1. interstitial O near the interface of amorphous HfO2 on amorphous In3GaZn2O8, 1.0 Å into the amorphous HfO2 from interface 1, bonded to 2 Hf + 1 O + 1 Zn at charge +2, bonded to 1 Hf + 1 In + 1 Zn at charge -2: TASK (remark: one site in one model; one charge is only metastable; the glass itself may hold the carrier; includes a wider rearrangement of the stack; the defect moves or rebonds away from this site; not converged with the cell's size; the same calculation in HSE06 missed its lab check) transition level above valence band of amorphous In3GaZn2O8 (+2/+1) -0.91 eV
2. O_i near the a-Al2O3/a-In3GaZn2O8 interface, a-In3GaZn2O8, 3.4 Å from interface 2, neighbours 1 In + 1 O + 1 Zn at q = 0, 1 In + 2 Zn at q = -2: r2SCAN meta-GGA (remark: one site in one model; a metastable level in HSE06; the glass itself may hold the carrier; the defect moves or rebonds away from this site; not converged with the cell's size; its depth differs with its charge; the same calculation in HSE06 missed its lab check) transition level above valence band of amorphous In3GaZn2O8 (-1/-2) 0.06 eV